Task: estimate the r2SCAN with hybrid band edges result for the GaN–a-Ga0.6Si0.4O1.46N0.16 interface (remark: a learned potential made the glass; this method failed a lab check: barrier for electrons).
Answer: conduction-edge offset (insulator relative to the semiconductor) 1.656 eV

Q: What does DFT-HSE06 give for F-43m ZnTe(100) on F-43m InAs(100), fit 3?
A: The ΔEv (film relative to the substrate) is 0.18 eV.

Q: What does DFT-r2SCAN give for Na on an InAs(110) substrate?
A: The interface energy per unit area is -0.96 J/m².

Q: What does r2SCAN+rVV10 with HSE06 band edges give for P4/nmm LaCuOS(102) on P21/m Bi2In4S9(001)?
A: The ΔEv (film relative to the substrate) is 0.84 eV and the ΔEc (film relative to the substrate) is 1.39 eV.

Q: What does r2SCAN+rVV10 give for Au(001) on Mo2C(110) (ζ-Fe2N structure)?
A: The work of separation is 3.29 J/m², the W_adh (upper limit 2 × metal surface energy) is 2.79 J/m², the contact angle θ is 0 ° and the interfacial distance is 1.77 Å.

Q: What does r2SCAN+rVV10 give for the NiSi2(111)/RbBr(100) interface?
A: The closest atomic contact across the interface is 3.38 Å and the interface dipole (ID) is 0.72 eV.

Task: estimate the r2SCAN+rVV10 result for the AlAs(110)/AlGaAs2(100) [zincblende (110)] interface.
Answer: work of separation 1.99 J/m², minimum atom–atom separation across the interface 2.45 Å and interfacial dipole step Δ_dip 0.00 eV

Q: What does HSE06 + SOC give for GaSb/AlAs0.0625Sb0.9375 on GaSb(001)?
A: The ΔEc (second layer relative to the first layer) is 0.419 eV, the ΔEv (first layer relative to the second layer) is 0.493 eV, the calculated band gap of the first layer is 0.589 eV and the calculated band gap of the second layer is 1.502 eV.

Q: What does r2SCAN+rVV10 give for Fd-3m La2Hf2O7(110) on R3m GeTe(11-20)?
A: The work of separation is 0.53 J/m², the closest atomic contact across the interface is 1.85 Å and the interface dipole (ID) is -1.31 eV.

Q: What does HSE06 + SOC give for an In0.125Al0.8125Ga0.0625As/Al0.25Ga0.75As0.875P0.125 heterostructure on a (001) GaAs substrate?
A: The ΔEc (second layer relative to the first layer) is 0.060 eV, the ΔEv (first layer relative to the second layer) is -0.219 eV, the calculated band gap of the first layer is 1.877 eV and the calculated band gap of the second layer is 1.717 eV.

Q: What does r2SCAN+rVV10 give for the RbSmSe2(10-14)/Te(10-10) interface?
A: The work of separation is 0.37 J/m², the closest atomic contact across the interface is 3.04 Å and the interface dipole (ID) is -0.71 eV.

Q: What does r2SCAN+rVV10 with HSE06 band edges give for TiAl(101) on Ca-ended CaZrO3(010) (orthorhombic perovskite structure)?
A: The n-type Schottky barrier is 0.92 eV.

Q: What does r2SCAN+rVV10 give for the Ca2Si(001)/K2Pt(111) interface?
A: The work of separation is 0.85 J/m², the closest atomic contact across the interface is 2.82 Å and the interface dipole (ID) is 1.41 eV.

Task: estimate the r2SCAN+rVV10 result for P213 RhSi(111) on Fm-3m Co2MnSi(111).
Answer: work of separation 5.23 J/m², closest atomic contact across the interface 2.36 Å and Φ(film) − Φ(substrate) 0.68 eV

Task: estimate the r2SCAN+rVV10 with HSE06 band edges result for ZrN(100)/ML arsenene (remark: the sheet didn't stay whole; this method failed a lab check: a barrier's change between two contacts, against spectra).
Answer: n-type Schottky barrier 0.337 eV and p-type Schottky barrier 1.768 eV

Task: estimate the r2SCAN+rVV10 result for Al(001) on baddeleyite-type ZrO2(001).
Answer: interfacial distance 1.51 Å